First-principles data

intermetallic Ni5Zn2Al (I4/mmm, no. 139), (101) surface, terminated by half a layer of Ni, with Ni and Zn beneath by r2SCAN -> γ_surf 2.31 J/m^2
lanthanum nickel boride (La2Ni5B4) (C2/m, no. 12), (20-1) surface, B-terminated, with La beneath by r2SCAN -> γ_surf 1.79 J/m^2
Mn2O4B (P21/c, no. 14), (11-1) surface, O-terminated, with OB beneath by r2SCAN+U -> O surface-atom displacement along the outward normal, referenced to the slab center -0.06 Å
yttrium selenide (Y3Se4) (C2/m, no. 12), (100) surface, terminated by half a layer of Y, with 2 Se beneath by r2SCAN+rVV10 -> γ_surf 0.95 J/m^2
C8H40N4O16P4 (P21/c, no. 14), (011) surface, terminated by H (out of 4 H), with CH2 (out of CH3O2), H (out of HN), half a layer of H, H, C, N (out of HN), HO2 (out of CH3O2), 2 H, H, 3 H (out of 4 H) and CO beneath by r2SCAN+rVV10 -> H surface-atom displacement along the outward normal, referenced to the slab center 0.04 Å
SrYPd4In2 (P-6m2), (10-10) surface, ending in SrPd2 over YPd2 by r2SCAN -> work function 3.20 eV
copper mercury oxide (Cu2HgO4) (I41/a, no. 88), In substituting for Hg (In(Hg)), at the chemical potentials of the host's decomposition phases by r2SCAN with HSE06 band edges (remark: further charges may be stable) -> formation energy E_f of the defect with charge +1 for a Fermi level at the top of the valence band -1.34 eV
cesium tin sulfide (CsSnS3) (P-1, no. 2), neutral vacant S site (Va(S)), 2i site at (0.17, 0.61, 0.61), S-rich conditions by r2SCAN+rVV10 -> E_form 1.06 eV